First-principles data

GaAlN2 (C222), neutral Ga-on-Al antisite, under -1.5% of biaxial strain in the (110) plane ({100} on the underlying cubic axes), 32-atom cell, from the pure elements by MACE-MPA-0 (machine-learned potential) => formation enthalpy 1.90 eV
cobalt tungsten phosphide (CoWP) (Pnma), (010) slab, thickness t = 7.5 Å by DFT-r2SCAN (remark: doubtful: it includes the strain energy of another functional's geometry) => surface energy σ 2.65 J/m²